With DFT-PBE, we obtain for cubic MoC (at 10 GPa) a ρ_calc of 8.844 g/cm3, an average distance from each atom to its closest neighbor of 2.164 angstrom and a minimum distance from Mo to any other atom of 2.164 angstrom. Measurements on MoC (fcc, Fm-3m) at ambient pressure find a density of 9.15 g/cm³.
Calculations on Mg2CdO3 (Immm, #71) with DFT-PBE yield a ρ_calc of 5.233 g/cm3, an average distance from each atom to its closest neighbor of 2.136 angstrom, a lattice parameter a of 3.119 angstrom, a unit-cell parameter b of 4.487 angstrom, a c lattice constant of 9.479 angstrom and a mean Cd-site bond distance (CN = 6) of 2.314 angstrom.